DFT results

TiS2 (space group P-3m1, No. 164), nanosheet, number of layers: 1 by optB86b-vdW → work function φ 5.9 eV
(11-20)-oriented AuAg surface (space group R-3m, No. 166), t_film = 4.3 Å by vdW-DF → work function φ 4.8 eV